r2SCAN+rVV10 with HSE06 band edges gives Br vacancy in Rb2(OH)Br (P21/m) a (+1/0) charge transition level above the VBM of 3.75 eV and a (+1/0) charge transition level below the CBM of 1.30 eV.
DFT-r2SCAN gives a (010)-oriented surface of BaF4 (P2_1/m) (BaF4-terminated, with BaF4 beneath, from the bulk band edges) an ionization potential of 8.02 eV.
DFT-r2SCAN gives a (0001)-oriented surface of Ca5Ni15B4 (P6_3/mmc) (terminated by half a layer of Ni, with Ca, 3 Ni, 2 B, Ca, 3 Ni, CaNi2, 3 Ni, Ca, 2 B, 3 Ni, Ca, Ni, Ca, 3 Ni and 2 B beneath) a surface energy of 1.28 J/m2.
DFT-r2SCAN predicts that a (100)-oriented surface of strontium indate (Pnma) (Sr-terminated, with O beneath, from the bulk band edges) has an electron affinity of 2.10 eV.
DFT-r2SCAN gives interstitial H in Cu2O (Pn-3m) (remark: the host may rearrange around H_i(-1)) a (0/−1) charge transition level above the VBM of 0.84 eV.
DD-RSH-CAM gives Y substituting for Si (Y_Si) in zinc blende silicon carbide a PL FWHM (300 K, electron capture, initial charge 0) of 0.49 eV.
DFT-r2SCAN gives a (10-10)-oriented surface of Tl2TiF6 (P-3m1) (Tl-terminated, with F beneath) an outward relaxation of surface Tl atoms relative to the slab center of -0.23 Å.
r2SCAN+U gives a (100)-oriented surface of MnSnGeO6 (P4_2nm) (terminated by 2 O, with O beneath, from the bulk band edges) an ionization potential of 7.92 eV.